First-principles data

## WB2 [R-3m]
DFT (PBEsol) results
enthalpy of formation: -0.38 eV per atom

## ordered Cd0.25Zn0.75WS4 [P2]
mBEEF results
remark: doubtful: it includes the strain energy of another functional's geometry
enthalpy of formation: -0.30 eV per atom

## TiTa2VC3 [R3m]
r2SCAN+D3(BJ) results
enthalpy of formation: -0.72 eV per atom

## Ca4Pt [P2/m]
hybrid DFT (HSE06) results
enthalpy of formation: -0.45 eV per atom

## YNbSi [P4/nmm]
DFT (LDA) results
enthalpy of formation: -0.68 eV per atom

## TiPt2SSe5 [P3m1]
HSE06+D3(BJ) results
remark: doubtful: it includes the strain energy of another functional's geometry
enthalpy of formation: -0.71 eV per atom

## In5Al2As5Bi2 [R3m]
DFT (r2SCAN) results
enthalpy of formation: -0.29 eV per atom

## Ag2CdGeSe2Te2 [C2]
DFT (r2SCAN) results
enthalpy of formation: -0.28 eV per atom

## AgAl3Sb2Te2 [P-4m2]
DFT (PBEsol) results
enthalpy of formation: -0.19 eV per atom

## ordered AgInSe0.5S1.5 [Pm]
DFT (LDA) results
remark: doubtful: it includes the strain energy of another functional's geometry
enthalpy of formation: -0.37 eV per atom

## ordered Sr0.25Ca0.75SbN [Cm]
PET-OMAD-S (machine-learned potential) results
enthalpy of formation: -0.62 eV per atom

## ordered Ni5Si0.5Ge0.5 [P-1]
WC results
remark: doubtful: it includes the strain energy of another functional's geometry
enthalpy of formation: -0.23 eV per atom